HSE12+SOC predicts that BaPbSe2 (space group P63/mmc) (using the BaCaSe2 cell parameters) has a calculated minimum direct band gap of 1.744 eV.